First-principles data

formula & space group & case & functional & lattice thermal conductivity within one 100 nm grain (a) [W/(m K)] & lattice thermal conductivity within one 100 nm grain (b) [W/(m K)] & lattice thermal conductivity within one 100 nm grain (c) [W/(m K)] \\
\hline
Ag2PdPt3S8 & P2/m & at 300 K & DFT-r2SCAN & 2.3 & 2.9 & 2.6 \\
CdCuF₄ & I4/mcm, No. 140 & calculated at 300 K & DFT-r2SCAN & 2.7 & 2.7 & 2.8 \\
In₂BaTe₂Se₂ & Cccm, No. 66 & calculated at 300 K & r2SCAN+rVV10 & 1.4 & 0.89 & 0.73 \\
MoWTe₂Se₂ & P6̄m2, No. 187 & calculated at 600 K & r2SCAN+rVV10 & 10 & 10 & 0.40 \\
B₄TeO₈ & C2/c, No. 15 & calculated at 600 K & DFT-r2SCAN & 3.6 & 4.5 & 4.5 \\
Ba2FeO4 & P21/c & at 300 K & r2SCAN+U & 1.1 & 1.1 & 1.0 \\
Y₂CaTe₄ & P2/m, No. 10 & calculated at 600 K & r2SCAN+rVV10 & 1.5 & 1.9 & 1.1 \\
Cu₂La₂O₅ & P4₂/m, No. 84 & calculated at 300 K & DFT-r2SCAN & 3.9 & 3.9 & 4.8 \\
2H-CoAgO₂ & P6₃/mmc, No. 194 & calculated at 600 K & r2SCAN+U & 31 & 31 & 12 \\
monazite NdPO₄ & - & calculated at 600 K & DFT-r2SCAN & 2.1 & 1.7 & 2.0 \\
Ga₂Se₃O₉ & P6₃/m, No. 176 & calculated at 300 K & DFT-r2SCAN & 2.2 & 2.2 & 4.6 \\
Ta₂SrBaO₇ & Immm, No. 71 & calculated at 600 K & DFT-r2SCAN & 3.1 & 2.6 & 1.1 \\